First-principles data

CoNi4Cu4In3 (P3m1), at 3 GPa / GGA-PBEsol / V/N 13 Å3/atom